Calculated properties

At the r²SCAN+rVV10 level, polar orthorhombic (Pca21) ZrO2 with Ca on 6.25% of the cation sites and W on 6.25% of the cation sites (zero stress, one Zr28Ca2W2O64 special quasirandom structure (SQS)) shows an average first-shell bond length of W of 1.967 Å.